Simulation summary

We ran r²SCAN+rVV10 on a GeSe (001) [Pnma]/HfZrO4 (001) [P-1] [baddeleyite (001)] junction and found that its interfacial work of separation is 0.49 J m-2, its closest atomic contact across the interface is 2.01 angstrom and its interface dipole is -0.01 eV.

We ran r²SCAN+rVV10 on tugarinovite-structured MoO2 (−101) with an Au (111) overlayer and found that its interfacial work of separation is 0.46 J m-2, its W_adh (upper limit 2 × metal surface energy) is 0.46 J m-2, its θ_c is 128 degrees and its interfacial distance is 2.42 angstrom.

We ran r²SCAN+rVV10 on a NbRh3 (100) [Pm-3m]/As2Te3 (001) [C2/m] junction (remark: this method failed a lab check: work of separation) and found that its interfacial work of separation is 3.20 J m-2.

When a CuInO2 (01-12) [R-3m]/FeAs2 (010) [Pnnm] junction is calculated with r²SCAN+rVV10, the interfacial work of separation is 0.74 J m-2, the closest atomic contact across the interface is 1.85 angstrom and the interface dipole is -0.77 eV.